Task: estimate the GGA-PBEsol result for Ag6 As1 P1 S8 [Pm].
Answer: reciprocal of the direction-averaged inverse hole effective mass 0.831 mₑ

Q: What does r2SCAN+D3(BJ) give for CH₈N₄O₄S [P1̄] (remark: doubtful)?
A: The reciprocal of the direction-averaged inverse hole effective mass is 4.814 mₑ.